formula; symmetry; case; theory; remark; ⁹¹Zr nuclear quadrupole coupling constant (NQCC) [MHz]; Voronoi spin population of the atom [electrons]
m-zirconium oxide; -; Mg_Zr-Ge_Zr complex, charge -1, spin 1/2, about C1 symmetry, nucleus: Zr with 7 O at 2.04 to 2.29 Å, 6.69 Å from the atom with the most spin; DD-PBE0 on HSE06 geometries; this charge is never the stable one; -24.5; 0.000
ordered Hf0.5Zr0.5O2; #7; Sc_Hf-La_Hf complex, polar orthorhombic phase, Hf and Zr in alternate (001) planes, charge -1, spin 1/2, about C1 symmetry, nucleus: Zr with 7 O at 2.02 to 2.29 Å, 2.09 Å from the atom with the most spin; PBEsol on HSE06 geometries; this charge is never the stable one; -13.6; -0.009
monoclinic hafnium dioxide; #14; Zr_Hf-N_O complex, charge 0, spin 1/2, on the O site with 3 Hf at a mean 2.08 Å, about C1 symmetry, nucleus: Zr with 6 O at 2.04 to 2.25 Å and 1 N at 2.19 Å, part of the defect, 2.19 Å from the atom with the most spin; PBEsol on HSE06 geometries; this charge is never the stable one; -29.8; -0.006